Formula & Space group & Case & Functional & Theoretical VBM–CBM gap [eV] & measured \\
\hline
Sr$_{2}$Ir$_{2}$GaSi & P4mm, #99 & - & MS2 & 0.00 & - \\
ScInS2 & R-3m & - & r2SCAN0 & 1.59 & - \\
Mg$_{2}$CdZnTe$_{4}$ & P-4m2, #115 & under biaxial strain of +1% in the (110) plane & HSE & 2.32 & - \\
GeTiO4 & Cc & on the lattice of GeSiO4 & DD-r2SCANH & 7.95 & - \\
zinc-blende cadmium telluride & F-43m, #216 & uniaxial ε_[001] = +3%, ε$_{⊥}$ = 0 & HSE & 1.38 & unstrained CdTe (cubic, F-43m): band gap = 1.45 eV \\
In2Al2NP3 & Amm2 & -4.5% biaxial strain in the (001) plane & HSE & 0.00 & - \\
Ti3B4 & Immm & - & HSE & 0.00 & - \\
SiSn & Fmmm, #69 & (010)-plane biaxial strain: +1.6%, cell clamped out of plane & optB86b-vdW & 0.00 & - \\
zirconium silicate (ZrSiO$_{4}$) & P4/nbm, #125 & - & HSE & 5.13 & ZrSiO4 (phase not stated): band gap = 6.5 eV \\
Cd$_{3}$Y$_{6}$Al$_{2}$In & Immm, #71 & - & HSE12s & 0.00 & - \\
TaMn4Ru & F-43m & -1% biaxial strain in the (111) plane & rVV10 & 0.00 & - \\
W$_{3}$Mo$_{3}$Pt$_{2}$ & P-4m2, #115 & - & HSE & 0.00 & - \\
AgGeP & R3m & on the lattice of AgSiP & r2SCANh & 1.11 & - \\
BaSr$_{2}$Zn$_{3}$O$_{6}$ & C2, #5 & at 3 GPa & HSE & 3.98 & - \\
SrMgZrPt$_{2}$ & I-4m2, #119 & - & HSE & 0.00 & - \\
L21 Co$_{2}$FeAl & - & - & LDA (VWN) & 0.00 & - \\